{"formula": "disordered RuO2 layer on Ru(0001), with 3.8 OH per nm² (a model of ruthenium's native oxide) versus amorphous SiO2 with 4.1 OH per nm²", "case": "initial uptake of tricarbonyl(trimethylenemethane)ruthenium after the inhibitor (dimethylamino)trimethylsilane (100 Pa; a layer with a one-molecule gap in each cell wherever it stays), precursor at 10 Pa", "xc": "transition-state theory on r²SCAN+rVV10 (no better than guessing on published processes)", "remark": "this method missed its lab check on sticking probabilities; first steps on ideal surfaces, not a film's selectivity; one patch of a glass that a learned potential made; the limits are for a further step that takes 1 s or no time; the reference surface relaxed to a lower form; the slab has a lower form; this approach missed its lab check on selectivity; uptake on SiO2 is rough; uptake on oxidised Ru is rough", "lower limit of log10 of the uptake rate on oxidised Ru over that on SiO2 (250 °C)": 6.6, "upper limit of log10 of the uptake rate on oxidised Ru over that on SiO2 (250 °C)": 8.4}